Computed values

Compound	System	Theory	Remark	k_ion (Maxwellian electrons, kBT = 2 eV) [m³/s]	k_ion (Maxwellian electrons, kBT = 3 eV) [m³/s]	k_ion (Maxwellian electrons, kBT = 5 eV) [m³/s]	k_ion (Maxwellian electrons, kBT = 10 eV) [m³/s]
gaseous BH2(NiPr2)	name: (diisopropylamino)borane	binary-encounter-Bethe (BEB) theory on Hartree-Fock orbitals with an ωB97M-V threshold	not checked against measurements	3.2e-16	2.9e-15	2.1e-14	1.3e-13
gaseous SnMe3(CH2Ph)	name: (benzyl)trimethyltin	binary-encounter-Bethe (BEB) theory on G0W0 levels//ωB97X-D3(BJ)	not checked against measurements	1.2e-15	8.1e-15	4.8e-14	2.4e-13